{"compound": "Sc3As2", "space_group": "P4/m", "method": "r2SCAN", "ωp [eV]": 1.93, "RMS Fermi velocity [×10⁵ m/s]": 2.14, "figure of merit ρ0λ [×10⁻¹⁶ Ω m²]": 30.1, "minimum plasma frequency [eV]": 1.39, "Drude plasma energy (maximum over directions) [eV]": 2.71, "ρ × λ (best axis) [×10⁻¹⁶ Ω m²]": 15.7}
{"compound": "NiZnSb2", "space_group": "P-3m1", "method": "r2SCAN", "ωp [eV]": 4.92, "RMS Fermi velocity [×10⁵ m/s]": 6.93, "figure of merit ρ0λ [×10⁻¹⁶ Ω m²]": 15.1, "minimum plasma frequency [eV]": 4.49, "Drude plasma energy (maximum over directions) [eV]": 5.12, "ρ × λ (best axis) [×10⁻¹⁶ Ω m²]": 14.6}
{"compound": "Zr2Pd9Cu", "space_group": "P4/mmm", "method": "r2SCAN", "ωp [eV]": 3.65, "RMS Fermi velocity [×10⁵ m/s]": 3.97, "figure of merit ρ0λ [×10⁻¹⁶ Ω m²]": 18.3, "minimum plasma frequency [eV]": 1.75, "Drude plasma energy (maximum over directions) [eV]": 4.30, "ρ × λ (best axis) [×10⁻¹⁶ Ω m²]": 14.3}
{"compound": "tetragonal Sr2Au5Ga3", "space_group": "No. 115", "method": "r2SCAN", "ωp [eV]": 4.94, "RMS Fermi velocity [×10⁵ m/s]": 9.12, "figure of merit ρ0λ [×10⁻¹⁶ Ω m²]": 19.3, "minimum plasma frequency [eV]": 2.58, "Drude plasma energy (maximum over directions) [eV]": 5.76, "ρ × λ (best axis) [×10⁻¹⁶ Ω m²]": 14.4}
{"compound": "ScMgCu4In2", "space_group": "P4/mmm", "method": "r2SCAN", "ωp [eV]": 4.74, "RMS Fermi velocity [×10⁵ m/s]": 7.11, "figure of merit ρ0λ [×10⁻¹⁶ Ω m²]": 16.9, "minimum plasma frequency [eV]": 4.20, "Drude plasma energy (maximum over directions) [eV]": 4.99, "ρ × λ (best axis) [×10⁻¹⁶ Ω m²]": 15.7}
{"compound": "BaCu2Si", "space_group": "Pmmn", "method": "r2SCAN", "ωp [eV]": 3.22, "RMS Fermi velocity [×10⁵ m/s]": 5.60, "figure of merit ρ0λ [×10⁻¹⁶ Ω m²]": 30.0, "minimum plasma frequency [eV]": 1.86, "Drude plasma energy (maximum over directions) [eV]": 4.07, "ρ × λ (best axis) [×10⁻¹⁶ Ω m²]": 21.1}
{"compound": "tetragonal CaPd12Sn3", "space_group": "No. 123", "method": "r2SCAN", "ωp [eV]": 2.54, "RMS Fermi velocity [×10⁵ m/s]": 3.07, "figure of merit ρ0λ [×10⁻¹⁶ Ω m²]": 27.3, "minimum plasma frequency [eV]": 2.14, "Drude plasma energy (maximum over directions) [eV]": 2.72, "ρ × λ (best axis) [×10⁻¹⁶ Ω m²]": 25.0}
{"compound": "tetragonal ScRh4Zn8", "space_group": "No. 139", "method": "r2SCAN", "ωp [eV]": 4.74, "RMS Fermi velocity [×10⁵ m/s]": 6.29, "figure of merit ρ0λ [×10⁻¹⁶ Ω m²]": 14.7, "minimum plasma frequency [eV]": 3.59, "Drude plasma energy (maximum over directions) [eV]": 5.22, "ρ × λ (best axis) [×10⁻¹⁶ Ω m²]": 12.3}